{"formula": "AgIrCl6", "sg": "C2, No. 5", "xc": "r²SCAN+rVV10", "hole effective mass mh* at 8° from the (100) normal [m0]": 2.0, "b-axis hole effective mass [m0]": 6.0, "effective hole mass along a direction tilted 8° from the c axis [m0]": 6.1}
{"formula": "K2MgHfS4", "sg": "P2/m, No. 10", "xc": "r²SCAN", "b-axis hole effective mass [m0]": 0.58, "mh at 5° to [100] [m0]": 1.7, "effective hole mass along a direction tilted 5° from the normal to the a–b plane [m0]": 6.6}
{"formula": "K4Tl3MnO8", "sg": "C2/m, No. 12", "xc": "r²SCAN", "effective hole mass along a direction tilted 4° from the c axis [m0]": 3.2, "b-axis hole effective mass [m0]": 3.4, "hole effective mass mh* at 4° from the (100) normal [m0]": 31}
{"formula": "CdGa2Se3S", "sg": "P1, No. 1", "xc": "r²SCAN+rVV10", "hole eff. mass (7° from [011]) [m0]": 0.52, "hole eff. mass (13° from [110]) [m0]": 1.2, "hole eff. mass (14° from [1−11]) [m0]": 3.0}
{"formula": "K2ZrCl4F2", "sg": "C2/m, No. 12", "xc": "r²SCAN+rVV10", "b-axis hole effective mass [m0]": 1.0, "mh* (∥ c) [m0]": 1.4, "mh* normal to the bc plane [m0]": 12}
{"formula": "Y3SeBr4Cl3", "sg": "P3m1, No. 156", "xc": "r²SCAN+rVV10", "valence-band hole effective mass within the ab plane [m0]": 19, "mh* (∥ c) [m0]": 2.5}
{"formula": "BaCaV2O7", "sg": "Pnma, No. 62", "xc": "r²SCAN", "b-axis hole effective mass [m0]": 2.2, "mh* (∥ c) [m0]": 9.3, "hole effective mass along a [m0]": 9.7}
{"formula": "ordered Hg0.5Cd0.5S", "sg": "Pmn2_1, No. 31", "xc": "r²SCAN+rVV10", "hole effective mass along a [m0]": 0.53, "b-axis hole effective mass [m0]": 1.1, "mh* (∥ c) [m0]": 1.4}
{"formula": "KMnHP3O10", "sg": "C2/c, No. 15", "xc": "r²SCAN+U", "effective hole mass along a direction tilted 2° from the c axis [m0]": 3.0, "b-axis hole effective mass [m0]": 3.2, "hole effective mass mh* at 2° from the (100) normal [m0]": 44}
{"formula": "CeErSe3", "sg": "Cmcm, No. 63", "xc": "r²SCAN+rVV10", "hole effective mass along a [m0]": 4.2, "b-axis hole effective mass [m0]": 14, "mh* (∥ c) [m0]": 28}
{"formula": "CsRbK2V2O7", "sg": "C2/m, No. 12", "xc": "r²SCAN", "mh at 2° to [100] [m0]": 6.3, "b-axis hole effective mass [m0]": 6.4, "effective hole mass along a direction tilted 2° from the normal to the a–b plane [m0]": 15}
{"formula": "C7H9FO2", "sg": "C2/c, No. 15", "xc": "r²SCAN+rVV10", "mh at 2° to [100] [m0]": 1.4, "b-axis hole effective mass [m0]": 13, "effective hole mass along a direction tilted 2° from the normal to the a–b plane [m0]": 20}